| Crystal | Space group | expt. | Functional | Result |
|---|---|---|---|---|
| CdBiO2Cl | #11 | - | r2SCAN meta-GGA | electronic contribution to the dielectric constant 4.43 |
| ordered MgTe0.25Se0.5S0.25 | #31 | - | r2SCANh | electronic contribution to the dielectric constant 4.25; lowest optical phonon frequency at Γ 54 1/cm; highest optical phonon frequency for q → 0 including the nonanalytic term 373 1/cm |
| Sc6TeO12 | #148 | - | r2SCAN meta-GGA | electronic contribution to the dielectric constant 4.34; lowest optical phonon frequency at Γ 154 1/cm; highest optical phonon frequency for q → 0 including the nonanalytic term 767 1/cm; mean wavenumber of the polar vibrational modes 251 1/cm |
| Sn3Ti7O20 | #65 | - | r2SCAN meta-GGA | electronic contribution to the dielectric constant 5.93; lowest optical phonon frequency at Γ -77 1/cm; highest optical phonon frequency for q → 0 including the nonanalytic term 794 1/cm |
| Dy2PbS4 | #62 | - | HSE06 hybrid DFT | electronic contribution to the dielectric constant 6.69; lowest optical phonon frequency at Γ 12 1/cm; highest optical phonon frequency for q → 0 including the nonanalytic term 341 1/cm |
| melilite CoSr2Ge2O7 | - | - | HSE06, on the structure from r2SCAN+U | electronic contribution to the dielectric constant 2.98 |
| Ga4GeSb2Se | I-42m | - | r2SCAN meta-GGA | electronic contribution to the dielectric constant 14.80; lowest optical phonon frequency at Γ 62 1/cm; highest optical phonon frequency for q → 0 including the nonanalytic term 268 1/cm; 1/ε∞ − 1/ε_0 0.01106 |
| Sr2GeO4 | #33 | - | HSE06 hybrid DFT | electronic contribution to the dielectric constant 3.10; lowest optical phonon frequency at Γ 55 1/cm; highest optical phonon frequency for q → 0 including the nonanalytic term 828 1/cm |
| SrCa2P2O8 | #148 | - | HSE06 hybrid DFT | electronic contribution to the dielectric constant 2.88; lowest optical phonon frequency at Γ 85 1/cm; highest optical phonon frequency for q → 0 including the nonanalytic term 1176 1/cm |
| α-V2CoO6 | - | - | HSE06, on the structure from r2SCAN+U | electronic contribution to the dielectric constant 5.04 |
| Nb6Mn3O11 | #164 | - | HSE06, on the structure from r2SCAN+U | electronic contribution to the dielectric constant 6.84 |
| ordered MgSiAs0.5P1.5 | #5 | - | r2SCANh | electronic contribution to the dielectric constant 7.60; lowest optical phonon frequency at Γ 116 1/cm; highest optical phonon frequency for q → 0 including the nonanalytic term 517 1/cm |
| Sr5W2N7 | P-1 | - | r2SCAN meta-GGA | electronic contribution to the dielectric constant 5.09; lowest optical phonon frequency at Γ 71 1/cm; highest optical phonon frequency for q → 0 including the nonanalytic term 903 1/cm; lowest IR-active phonon frequency 71 1/cm; zero-frequency birefringence 0.655 |
| Gd2CaO4 | #62 | - | HSE06, on the structure from r2SCAN | electronic contribution to the dielectric constant 3.94 |
| Sc4As2O9 | #1 | - | r2SCANh | electronic contribution to the dielectric constant 3.74; lowest optical phonon frequency at Γ 63 1/cm; highest optical phonon frequency for q → 0 including the nonanalytic term 794 1/cm |
| NaCl-type SrO | - | electronic permittivity 3.2 (rock-salt) | r2SCAN0 | electronic contribution to the dielectric constant 3.23; lowest optical phonon frequency at Γ 224 1/cm; highest optical phonon frequency for q → 0 including the nonanalytic term 489 1/cm |